Calculated properties

Task: estimate the DFT-r2SCAN result for TiVO4 (100) in Pmma (7.6 Å film).
Answer: surface energy 0.66 J/m2

Q: What does DFT-r2SCAN give for Sr2Ca6IrPd in Fm-3m?
A: The lattice constant a is 11.41 Å.

Q: What does r2SCAN+rVV10 give for V substituting for Mn (site 3 of 3) in La2Mn3RhP4 in P-4m2 (1 in 9) (remark: doubtful: a missing or small moment may come from starting with too little spin, or none)?
A: The substitution energy is -0.48 eV.

Q: What does DFT-r2SCAN give for MgY2GeO6 (11-20) in R-3 (8.1 Å film)?
A: The electron affinity is 2.61 eV.